Computed values

Task: estimate the GW (G₀W₀@r2SCAN) result for the (10-10) surface of BaTiV2O8 (P-3m1) (9.5 Å film).
Answer: calculated VBM–CBM gap 5.66 eV

Q: What does MS1 give for HfNbCN (P3m1, No. 156)?
A: The calculated VBM–CBM gap is 0.00 eV.

Q: What does HSE06 give for RbAuS$_2$ (P4/mbm, No. 127)?
A: The calculated VBM–CBM gap is 2.24 eV.

Q: What does r²SCAN give for the (100) surface of SrMgIn3 (I-4m2) (7.0 Å film)?
A: The calculated VBM–CBM gap is 0.00 eV.